DFT results

Compound & Space group & System & lab value & Method & Result \\
\hline
Fe2CoB2 & P4/mbm & - & - & PBEsol & density 7.723 g/cm³; mean distance to the nearest neighbour 2.018 Å; lattice constant a 5.391 Å; lattice constant c 2.845 Å; mean distance from the Co site to its 4 nearest neighbours 2.145 Å \\
KNaCu2S2 & Pmma & Cm ordering, 57% unlike pairs & - & r2SCAN & density 3.541 g/cm³; mean distance to the nearest neighbour 2.552 Å; lattice constant a 8.859 Å; lattice constant b 3.935 Å; lattice constant c 6.815 Å \\
Zr2MnCu & Immm & - & - & r2SCAN & density 7.518 g/cm³; mean distance to the nearest neighbour 2.760 Å; lattice constant a 6.400 Å; lattice constant b 6.447 Å; lattice constant c 12.89 Å \\
MgSn2S2Se & I4mm & - & - & r2SCAN & density 4.617 g/cm³; mean distance to the nearest neighbour 2.597 Å; lattice constant a 4.094 Å; lattice constant c 17.37 Å; mean distance from the Sn site to its 6 nearest neighbours 2.958 Å \\
SiCl3 & R-3 & - & - & HSE06+D3 & density 1.773 g/cm³; mean distance to the nearest neighbour 2.028 Å; lattice constant a 6.406 Å; lattice constant c 21.26 Å; mean distance from the Cl site to its first shell of neighbours 2.028 Å \\
BaZnO2 & P4/nmm & - & - & r2SCAN & density 6.436 g/cm³; mean distance to the nearest neighbour 2.171 Å; lattice constant a 3.955 Å; lattice constant c 7.743 Å; mean distance from the Zn site to its 5 nearest neighbours 2.073 Å \\
Nb4VRu5 & P4/mmm & - & - & r2SCAN & density 10.04 g/cm³; mean distance to the nearest neighbour 2.673 Å; lattice constant a 3.017 Å; lattice constant c 16.86 Å; mean distance from the Ru site to its 12 nearest neighbours 2.815 Å \\
V2AlC & R-3m & - & V2AlC (MAX phase, P63/mmc): density 4.87 g/cm³ (single crystal, theoretical density from lattice constants) & r2SCAN & density 4.838 g/cm³; mean distance to the nearest neighbour 2.199 Å; lattice constant a 2.895 Å; lattice constant c 19.99 Å; shortest distance from V to another atom 2.005 Å \\
LaGe & P63/mmc & started as wurtzite & - & r2SCAN & density 4.676 g/cm³; mean distance to the nearest neighbour 3.000 Å; lattice constant a 5.378 Å; lattice constant c 6.000 Å; shortest distance from La to another atom 3.000 Å \\
FePt6Ag & P4/mmm & - & - & PBEsol & density 18.74 g/cm³; mean distance to the nearest neighbour 2.713 Å; lattice constant a 3.898 Å; lattice constant c 7.782 Å; mean distance from the Ag site to its 12 nearest neighbours 2.792 Å \\
ordered MgSe0.125Te0.875 & Pmm2 & - & - & r2SCAN & density 3.705 g/cm³; mean distance to the nearest neighbour 2.741 Å; lattice constant a 4.524 Å; lattice constant b 9.056 Å; lattice constant c 12.76 Å; mean distance from the Mg site to its 4 nearest neighbours 2.770 Å \\
LaIr2Zn2 & I4/mmm & - & - & r2SCAN & density 11.73 g/cm³; mean distance to the nearest neighbour 2.619 Å; lattice constant a 4.451 Å; lattice constant c 9.346 Å; mean distance from the Zn site to its 5 nearest neighbours 2.480 Å \\